{"compound": "wurtzite AlN", "space_group": "P63mc", "system": "S on N's site next to Ti on Al's site, charge +1, spin 1/2, about Cs symmetry, nucleus: Al with 4 N at 1.86 to 1.91 Å, 3.26 Å from the atom with the most spin, mean of 2 alike", "method": "HSE06", "quadrupole coupling constant C_Q(²⁷Al) [MHz]": 2.66, "η": 0.55, "net spin within the atom's Voronoi cell [electrons]": 0.003, "PAW-sphere s spin population of the atom [electrons]": 0.001, "p contribution to the site's PAW-sphere spin magnetisation [electrons]": 0.001, "integrated d spin density inside the atomic PAW sphere [electrons]": 0.001}
{"compound": "theta-aluminum oxide", "system": "magnesium-for-aluminum substitution (Mg_Al), charge 0, spin 1/2, on the Al site with 6 O at a mean 1.93 Å, about C1 symmetry, nucleus: Al with 6 O at 1.87 to 1.96 Å, 1.96 Å from the atom with the most spin", "method": "r²SCAN on HSE06 geometries", "remark": "HSE06, which gave the structure, may spread the hole too far", "quadrupole coupling constant C_Q(²⁷Al) [MHz]": 3.43, "net spin within the atom's Voronoi cell [electrons]": -0.006}